[transition-state theory on HSE06-D3(BJ)//r2SCAN+rVV10] amorphous Si3N4 surface with 4.3 NH2 nm⁻² and 4.3 NH nm⁻², reaction N-H* + Ru(EtCp)2 → N-Ru(EtCp)* + EtCpH (Ru(EtCp)2 = bis(ethylcyclopentadienyl)ruthenium) at a full inhibitor layer of butylamine (bound by BuNH2 → C4H11N*; 1.7 per nm²), less one molecule per cell,, surface cell area 1.16 nm², p = 10 Pa (remark: not checked against measurements; an unconfirmed saddle; its edge-sharing tetrahedra may be unusually reactive; one patch of a glass that a learned potential made; the separated products may be too high; the slab has a lower form; with estimated vibrations): log10 of the net rate per site in s⁻¹, ignoring competing reactions (150 °C) = -21.6, log10 of the net rate per site in s⁻¹, ignoring competing reactions (250 °C) = -17.8, log10 of the net rate per site in s⁻¹, ignoring competing reactions (350 °C) = -15.1